Simulation summary

GaInN2 (space group P3m1)
functional: GFN1-xTB (tight binding)
incompressibility: 86 GPa

calcite-type gallium orthoborate
functional: HSE06@PBE
calculated band gap Eg: 6.04 eV

NiCu3 (space group C2/m), +1.5% biaxial strain in the (001) plane
functional: MACE-MPA-0 (machine-learned potential)
strain energy Es: 2.629 meV atom⁻¹
mean in-plane stress σ∥ (positive = tensile): 2.376 GPa

AlGaIn2O6 (space group P-6m2)
functional: DFT-PBE
frequency of the lowest Γ-point optical mode (negative values denote imaginary frequencies): 86.14 cm⁻¹
mean electronic dielectric constant ε∞: 4.287
polarization-averaged long-wavelength refractive index: 2.071

zinc tin nitride (ZnSnN2) (space group R-3m)
functional: DFT-PBEsol
remark: doubtful: the cell is unstable against strain in DFT
arithmetic mean of the Voigt and Reuss shear moduli: 44.70 GPa
Hill Young's modulus EH: 124.2 GPa
C11: 374.8 GPa
C12: 122.6 GPa
C13: 87.17 GPa
C33: 337.9 GPa

S3SeV2, 2D slab, fixed Mo2S3Se cell
functional: DFT (LDA)
average DOS within approximately ±0.2 eV of the Fermi level: 0.952 states/eV per atom
spin polarisation of the electronic states near the Fermi level: -3.64 %
largest atomic spin magnetic moment: 0.141 μB

CoFe2Pd (space group P4/mmm), uniaxial strain ε = +0.8% along [100]
functional: EAM (force field)
strain energy Es: 0.028 meV atom⁻¹
uniaxial stress (tension positive): -0.085 GPa

fcc cobalt metal, non-spin-polarized
functional: WC
remark: doubtful: it includes the strain energy of another functional's geometry
relative energy (reference: run with ferromagnetic initial moments): 178.3 meV per Co atom

Bi2PbTe4 (space group I-4m2)
functional: GFN1-xTB (tight binding)
frequency of the lowest Γ-point optical mode (negative values denote imaginary frequencies): -94.15 cm⁻¹

calcite-type manganous carbonate, [0001], [11-20] shear strain component = +4.5%
functional: DFT-PBE
remark: not the ground state; doubtful
calculated band gap Eg: 1.99 eV

magnesium nitride chloride (Mg2NCl) (space group R-3m), [11-20], [1-100] shear strain component = +3%
functional: DFT-PBEsol
remark: doubtful
hole effective mass (harmonic mean over directions): 0.676 m_e

GePd4Si3 (space group Pm), (010) plane strained biaxially by -1%
functional: DFT-PBE
average DOS within approximately ±0.2 eV of the Fermi level: 0.253 states/eV per atom
strain energy Es: 1.091 meV atom⁻¹
mean in-plane stress σ∥ (positive = tensile): -1.296 GPa